With DFT-HSE06, we obtain for Co5PdNi6 [#65] a density of states within about 0.4 eV of the Fermi level of 0.299 states/eV per atom, a spin polarisation near the Fermi level of -34.53 % and a largest spin moment on one atom of 2.238 μB.